Calculated properties

compound  space group  system  theory  remark  result
trigonal NbW4Mo  P3m1, trigonal  neutral missing W atom (v_W) (next to 8 W), 36-site supercell  SOGGA  -  electronic DOS in a window of about ±0.4 eV centered on the Fermi energy 0.529 states/eV per atom
tetragonal Hf2Si  I4/mcm, tetragonal  Nb-on-Hf substitution (Nb_Hf), x_Nb = 6.25%  SCAN  -  electronic DOS in a window of about ±0.4 eV centered on the Fermi energy 0.412 states/eV per atom
tetragonal ScPd2Cu  P4/mmm, tetragonal  Ag-on-Cu substitution (Ag_Cu), substituted fraction x = 1/8  HSE  -  electronic DOS in a window of about ±0.4 eV centered on the Fermi energy 0.288 states/eV per atom
orthorhombic ZrNi6Pt2  Immm, orthorhombic  -  GGA-PBEsol  -  electronic DOS in a window of about ±0.4 eV centered on the Fermi energy 1.305 states/eV per atom; ZrPt8–ZrNi8 mixing energy (I4/mmm endmembers as reference) -26.75 meV per atom
monoclinic PdNb2S6  C2/m, monoclinic  neutral missing Nb atom (v_Nb), 27-site supercell  r2SCAN+rVV10  -  electronic DOS in a window of about ±0.4 eV centered on the Fermi energy 0.222 states/eV per atom
TaAg2Pt2  Cm  -  HSE  -  electronic DOS in a window of about ±0.4 eV centered on the Fermi energy 0.298 states/eV per atom; TaAg4–TaPt4 mixing energy (I4/m endmembers as reference) -182.7 meV per atom
Cu3Al  P3m1  Ga substituting for Al (site 1 of 2), 12.5% Ga  GGA-PBEsol  doubtful: the k-mesh, or the interpolation on it, may be too coarse  electronic DOS in a window of about ±0.4 eV centered on the Fermi energy 0.295 states/eV per atom
Pt3PdTe8  C2/m  neutral Pd-on-Te antisite (site 3 of 3), 36-atom cell  r²SCAN  doubtful: the cell, or its vacuum, may be too small for this result  electronic DOS in a window of about ±0.4 eV centered on the Fermi energy 0.345 states/eV per atom
orthorhombic La4Ni3Sb8  Fmm2, orthorhombic  -  r²SCAN  -  electronic DOS in a window of about ±0.4 eV centered on the Fermi energy 0.547 states/eV per atom
corundum-type Ti2O3  -  F-on-O substitution (F_O), x_F = 4.17%  vdW-DF3-opt2  -  electronic DOS in a window of about ±0.4 eV centered on the Fermi energy 0.600 states/eV per atom
tetragonal Ti5Se4  I4/m, tetragonal  Hf-on-Ti substitution (Hf_Ti) (7-fold site), substituted fraction x = 1/15  r2SCAN+D3(BJ)+SOC  -  electronic DOS in a window of about ±0.4 eV centered on the Fermi energy 0.733 states/eV per atom
SnSb3Te6  -  I-on-Te substitution (I_Te) (site 3 of 6) in a sheet, substituted fraction x = 1/12  HSE  doubtful  electronic DOS in a window of about ±0.4 eV centered on the Fermi energy 0.292 states/eV per atom
orthorhombic Ba2Au5As3  C222, orthorhombic  Pb-on-Au substitution (Pb_Au) (site 4 of 4), substituted fraction x = 1/15  optB88-vdW  -  electronic DOS in a window of about ±0.4 eV centered on the Fermi energy 0.366 states/eV per atom
alpha-ThSi2-type CaSi2  -  Hf-on-Ca substitution (Hf_Ca), substituted fraction x = 1/10  HSE  -  electronic DOS in a window of about ±0.4 eV centered on the Fermi energy 0.229 states/eV per atom
trigonal NiCuSn2  P-3m1, trigonal  Pb-on-Sn substitution (Pb_Sn), substituted fraction x = 1/18  BLYP  -  electronic DOS in a window of about ±0.4 eV centered on the Fermi energy 0.409 states/eV per atom
Y2Mn3FeSi4  P-4m2  Co substituting for Fe, 1 in 4  N12  -  electronic DOS in a window of about ±0.4 eV centered on the Fermi energy 0.668 states/eV per atom; spin polarisation in the vicinity of the Fermi level -13.46 %; highest spin moment of any atom 2.062 μB
trigonal Ti6MnP2  P31m, trigonal  -  r²SCAN  -  electronic DOS in a window of about ±0.4 eV centered on the Fermi energy 0.962 states/eV per atom
trigonal Co2AlSi2  P-3m1, trigonal  Li-on-Al substitution (Li_Al), x_Li = 25%  HSE  -  electronic DOS in a window of about ±0.4 eV centered on the Fermi energy 0.318 states/eV per atom
tetragonal Ta5Te4  I4/m, tetragonal  -  DFT-LDA  -  electronic DOS in a window of about ±0.4 eV centered on the Fermi energy 0.591 states/eV per atom
Hf4InGa  P4/mcc  neutral In-on-Ga antisite, 24-atom cell  GGA-PBEsol  -  electronic DOS in a window of about ±0.4 eV centered on the Fermi energy 1.018 states/eV per atom
monoclinic VSn3S6Se2  Cm, monoclinic  neutral interstitial Cu atom (Cu_i), 24-site supercell  GGA-PBEsol  -  electronic DOS in a window of about ±0.4 eV centered on the Fermi energy 0.390 states/eV per atom; spin polarisation in the vicinity of the Fermi level 50.27 %; total magnetization of the cell 2.958 μB; highest spin moment of any atom 1.131 μB
tetragonal TaRh2Zn  I4/mmm, tetragonal  Ga-on-Zn substitution (Ga_Zn), substituted fraction x = 1/8  r2SCAN+SOC  -  electronic DOS in a window of about ±0.4 eV centered on the Fermi energy 0.322 states/eV per atom
tetragonal Pd3Al  P4/mbm, tetragonal  Zn-on-Al substitution (Zn_Al), substituted fraction x = 1/8  HISS  -  electronic DOS in a window of about ±0.4 eV centered on the Fermi energy 0.286 states/eV per atom
Ti3MoCo2Si3  Amm2  Hf substituting for Ti (site 2 of 2), 1 in 12  HSE  -  electronic DOS in a window of about ±0.4 eV centered on the Fermi energy 0.349 states/eV per atom